Computed values

amorphous gallium-zinc oxide (2:1 Ga:Zn), O atom (bonded to 3 Ga; 3.22 Å from the defect) at an O vacancy (charge 0; the missing O was bonded to 3 Ga; nearest metals Ga at 1.6 Å, Ga at 1.7 Å, Zn at 3.4 Å, Zn at 3.4 Å and Ga at 3.5 Å) | HSE06 on r2SCAN geometries (remark: such values missed their lab check; a learned potential made the glass; includes a lasting rearrangement of the glass) | ¹⁷O quadrupolar coupling constant C_Q: 6.20 MHz
amorphous indium-gallium oxide (1:2 In:Ga), O atom (bonded to 1 In and 2 Ga; 2.88 Å from the defect) at interstitial H (charge -1; as H on metal; nearest metals Ga at 1.7 Å, In at 2.1 Å, Ga at 2.5 Å, Ga at 3.1 Å and Ga at 3.4 Å) | r²SCAN (remark: such values missed their lab check; a learned potential made the glass; usually not the lowest form at this charge) | ¹⁷O quadrupolar coupling constant C_Q: 5.44 MHz | asymmetry parameter η of the electric field gradient tensor: 0.31
V_O near the interface of amorphous Al2O3 deposited on monolayer MoS2, 2.1 Å into the amorphous Al2O3 from interface 1, total charge +1, reaction: H in the O vacancy → the vacancy + H on a nearby anion | HSE06+D3(BJ) (remark: one path at one site in one model; an end point may not be fully relaxed; may include a change elsewhere in the stack; not checked against measurements) | forward activation energy: 2.31 eV | reverse energy barrier: 1.54 eV | energy of the final state relative to the initial state: 0.78 eV
AlN, substitutional gallium impurity at the aluminum site next to the nitrogen vacancy, charge +2, spin 1/2, about Cs symmetry, nucleus: Al with 3 N at 1.83 to 1.84 Å, 3.39 Å from the atom with the most spin, mean of 2 alike | PBEsol on HSE06 geometries | ²⁷Al quadrupolar coupling constant: 23.8 MHz | local spin population from Voronoi analysis: 0.175 electrons
amorphous gallium-zinc oxide (1:5 Ga:Zn), Ga atom (bonded to 4 O; 3.56 Å from the defect) at interstitial H (charge -1; as H on metal; nearest metals Zn at 1.6 Å, Zn at 1.7 Å, Ga at 3.3 Å, Zn at 3.4 Å and Zn at 3.5 Å) | LAK on r2SCAN geometries (remark: such values missed their lab check; a learned potential made the glass; usually not the lowest form at this charge; includes a lasting rearrangement of the glass) | ⁷¹Ga quadrupole coupling constant (C_Q): 32.0 MHz
a (111) superlattice of perovskite BaTiO3 and CaTiO3, 1 and 1 cation planes in turn, stress-free, space group R3, pseudocubic axes a ≤ b ≤ c | PBEsol on r2SCAN+rVV10 geometries (remark: this method missed its lab check) | ion-clamped dielectric constant in the a direction: 5.89 | high-frequency relative permittivity ε∞ in the b direction: 5.89 | optical dielectric constant along the c axis: 5.89
In/Rh(110) (single adatom) | GGA-PBEsol (remark: the same calculation in r2SCAN+rVV10 missed its lab check on barriers) | adatom migration barrier for hopping in the most favourable direction: 0.358 eV | ΔE_hop, second easiest direction: 1.083 eV | adatom–substrate atom exchange barrier: 0.909 eV
wurtzite ZnO [P63mc], Ir on Zn's site, in its lowest form at each charge | HSE (remark: not checked against measurements) | relaxation volume for q = +2, EF at the VBM: 11.5 Å³ | relaxation volume in charge state +2 with the Fermi level at the conduction band minimum: 16.6 Å³ | rate of change of the formation energy with equibiaxial tensile strain in (001), charge +2, Fermi level at the top of the valence band: -186 meV/% | dE_f/dε for uniaxial stress ∥ [100] (ε > 0 in tension, q = +2, EF = E_VBM, min. over orientations): -73 meV/% | strain coefficient of the formation energy (tension positive) for uniaxial loading along [100] with free lateral relaxation, most positive over orientations, charge +2, Fermi level at EV: -12 meV/%
boron in-diffusion at W(110), 1.8 B/nm², most stable site at depth ≤ 2.15 Å → most stable site at 2.15–4.3 Å depth | rev-vdW-DF2 + harmonic transition-state theory (remark: not checked against measurements) | log10 of the rate coefficient in 1/s at 200 °C: -14.5 | log10 of the rate coefficient in 1/s at 300 °C: -9.7 | log10 of the rate coefficient in 1/s at 400 °C: -6.3
bare NiSi(010), in the setting Pnma, whose b is the shortest axis, surface Ni atom (bonded to 4 Si, and to Cl of the adsorbate; 0.2 Å above the adsorbate-free surface's top heavy atom) beside intact adsorbed SiMe2Cl2, coverage 0.89 per nm² | RPBE ΔSCF on r2SCAN+rVV10 geometries (remark: its lab check passed, but had no case like this; the thin slab distorts; the surface is metastable, as it has a lower form; its calibration, in a metal, may not carry over; at best metastable, as a reacted form is lower) | Ni 2p3/2 binding energy (referenced to the Fermi level, calibrated to one measured line): 852.83 eV
pristine Al(110) after an uptake of 4.4 Br atoms nm⁻², recoil ejection of AlBr from the surface, single trajectory, recoil energy 3.15 eV, whole AlBr group kicked along the outward surface normal, 7 Al–Al bonds to the surface, group's Al atom 2.31 Å below the topmost atom, 0.90 nm² cell, 0 K | r2SCAN molecular dynamics | largest slab-atom displacement at the moment the ejected AlBr comes clear: 0.50 Å
the gas-phase ligand exchange Rh(hfac)(CO)2 + SiH2Cl2 → RhCl(CO)2 + SiH2ClOC(CF3)(CHC(CF3)(O)), hfac: hexafluoroacetylacetonate | r2SCAN-D4//ωB97X-D3(BJ) (remark: not checked against measurements; the saddle lies below the separated products; a lower saddle may exist) | ΔH‡ (298 K, singlet path, vs. separated reactants): 92.2 kJ mol⁻¹
interstitial O near the interface of Al2SiO5 on GaN(0001), 0.0 Å into the amorphous Al2SiO5 from interface 2, the N face, (000-1), of GaN against Al2SiO5, bonded to 1 Al + 3 Ga at charge +2, bonded to 1 Ga + 2 Si at charge -2, Fermi level at the VBM of GaN, against O2 molecules | r²SCAN (remark: one site in one model; includes a wider rearrangement of the stack; the defect moves or rebonds away from this site; its depth differs with its charge; not checked against measurements) | formation energy for a defect charge of +2: -2.16 eV
interstitial O near the interface of amorphous HfO2 on amorphous SiO2, 3.4 Å into the amorphous HfO2 from interface 2, bonded to 2 O at charge +2, bonded to 4 Hf at charge -2 | HSE (remark: one site in one model; a metastable level; not converged with the cell's size; its depth differs with its charge; this method missed its lab check) | +2/+1 trap level above the valence band edge of amorphous HfO2: 1.32 eV | (+2/+1) charge transition level below the CBM of amorphous HfO2: 4.24 eV | +2/+1 trap level above the valence band edge of amorphous SiO2: 1.84 eV | (+2/+1) charge transition level below the CBM of amorphous SiO2: 5.63 eV
gaseous Co(SiH3)(CO)3, name: tricarbonyl(silyl)cobalt | G0W0@ωB97X-D3(BJ)//ωB97X-D3(BJ) (remark: not checked against measurements) | binding energy of occupied level 1, counted from the highest, with levels of like energy grouped: 8.2 eV | binding energy of occupied level 2, counted from the highest, with levels of like energy grouped: 9.2 eV | binding energy of occupied level 3, counted from the highest, with levels of like energy grouped: 9.4 eV | binding energy of occupied level 4, counted from the highest, with levels of like energy grouped: 9.7 eV | binding energy of occupied level 5, counted from the highest, with levels of like energy grouped: 12.9 eV | binding energy of occupied level 6, counted from the highest, with levels of like energy grouped: 13.6 eV
all-amorphous HfO2-on-In3GaZn2O8 stack, O atom (bonded to 3 Hf at 2.00 to 2.22 Å; 2.8 Å from the defect's centre; 1.9 Å into the amorphous HfO2 from the interface) at an O vacancy (charge 0; 0.7 Å into the amorphous In3GaZn2O8 from the interface) in a stack | r2SCAN ΔSCF on HSE06 geometries (remark: atoms' shifts narrowly missed their lab check; one small model of the interface) | EB − ⟨EB⟩ for O 1s (average taken inside the amorphous HfO2 without the defect): 0.27 eV
low-density a-InGaZnO4 (ρ = 5.53 g/cm³), O atom (neighbours Ga at 1.90 Å (which has 4 O), Ga at 1.95 Å (4 O), Zn at 2.09 Å (4 O), In at 2.31 Å (4 O); 2.86 Å from the defect) at an O vacancy (charge +2; the missing O was bonded to 1 In and 2 Ga; nearest metals In at 2.1 Å, Ga at 2.6 Å, Ga at 2.6 Å, In at 3.3 Å and Zn at 3.4 Å), spectrum broadened by 1 eV, photon energies calibrated using the experimental ZnO peak | r2SCAN with half a core hole (remark: such values missed their lab check; a learned potential made the glass) | oxygen K-edge XAS onset (0.25 Mb cross-section threshold): 532.66 eV | O K-edge absorption centroid position in the 528–548 eV window: 538.89 eV | energy position of peak 1 of 3 in the O K-edge X-ray absorption near-edge structure: 534.6 eV | E_peak (O K-edge XAS, 2nd of 3 peaks): 536.8 eV | O K-edge XANES peak position (peak 3 of 3): 542.8 eV
solid Ti2(C6H15NSi)2(NMe2)4 (C6H15NSi has SMILES CC[Si]([N-2])(CC)CC), molecular crystal, space group P21/c, 2 formula units per primitive cell | rev-vdW-DF2 (remark: this method missed its lab check on differences between like compounds; melting and decomposition are ignored; this method overstates metal-organics' vapor pressures, on average over tenfold; this functional's sublimation energies depend on the pseudopotentials) | common logarithm of the equilibrium vapor pressure in Pa at 200 °C: 0.6
GaN, substitutional phosphorus impurity at the nitrogen site next to a substitutional phosphorus impurity at the nitrogen site, charge 0, Cs symmetry, local vibrational mode: the 4th highest of 4, in a phonon gap | r²SCAN | KE(defect P)/KE(mode): 0.42 | squared amplitude of the normalized mass-weighted eigenvector on a P atom close to the defect: 0.30 | mode KE fraction on one Ga at 2.19 Å from defect P (higher of 2 values): 0.13 | fraction of the mode's kinetic energy on a Ga atom 2.19 Å from the defect's P atom (smaller fraction of 2 such atoms): 0.06 | squared amplitude of the normalized mass-weighted eigenvector on a Ga atom close to the defect: 0.06 | vibration angle of the defect's P atom with respect to the c-axis: 88 °
Ge(111), with one H on each top Ge atom, etch step (*Ge)GeH2(OH) + HF(g) + H2O(g) → *GeH + GeH2F(OH)(g) + H2O(g) (HF breaking the last Ge-Ge back bond, with H2O as the proton's relay), 1.25 nm² cell | HSE06-D3(BJ)//r2SCAN+rVV10 (remark: r2SCAN+rVV10 missed its lab check on barriers) | energy barrier from the adsorbed reactants to the transition state: 1.70 eV | saddle-point energy relative to the separated-reactant asymptote: 0.70 eV | transition-state energy relative to the adsorbed products: 1.15 eV | max(E_later − E_earlier) over all pairs of states on the reaction pathway, desorption included: 1.70 eV
monoclinic ZrO2 [P2_1/c], substitutional silicon impurity at the zirconium site next to a substitutional silicon impurity at the zirconium site, charge +1, spin 1/2, about C1 symmetry, nucleus: Zr with 7 O at 2.05 to 2.26 Å, 2.21 Å from the atom with the most spin | DD-PBE0 on HSE06 geometries | CQ(⁹¹Zr): -42.7 MHz | local spin population from Voronoi analysis: -0.012 electrons
the reaction SiCl4* → SiCl3* + Cl* on Ni-terminated δ-Ni2Si(100) (axes b < a < c) precovered with 3.8 SiCl per nm², 1.05 nm² cell | RPBE//rev-vdW-DF2 (remark: any barrier to entering the layer is left out; the saddle is mainly another motion than the bond's breaking) | TS energy vs. gas-phase reactant: 1.03 eV
Ru substituting for Si at the coincidence interface of Si-terminated CoSi2(111) with β-Si3N4(0001), one solute atom per 0.49 nm², matched at 4:1 surface cells, rotated by 0°, Si3N4 strained by -1.2% and -1.2% | r²SCAN (remark: not checked against measurements; an idealized interface, with no sites tried inside the Si3N4; depends on the coverage, as the cell is narrow) | lowest segregation energy, referenced to a substitutional site in bulk CoSi2 (negative values favour segregation): -0.44 eV
antipolar orthorhombic (Pbca) ZrO2 with Ba on 6.25% of the cation sites and Mo on 6.25% of the cation sites, stress-free, one quasi-random Zr28Ba2Mo2O64 cell | DFT-LDA (remark: not checked against measurements) | theoretical bandgap energy (counting any defect levels): 1.49 eV